{"formula": "reaction Ru(C2H5)Cp(CO)* → RuCp(CO)* + C2H5* on Ru(10-11)", "xc": "r2SCAN+rVV10//rev-vdW-DF2", "remark": "this method puts whole depositions too far uphill; a bond is so stretched that an adsorbate may be little more than its pieces", "reaction energy (each species adsorbed separately) [eV]": -0.46}
{"formula": "CH₃C(CH₃)NH* → CH₃C(CH₃)N* + H* on Mo(110)", "xc": "optB88-vdW//rev-vdW-DF2", "remark": "not checked against measurements", "reaction energy (each species adsorbed separately) [eV]": -1.06}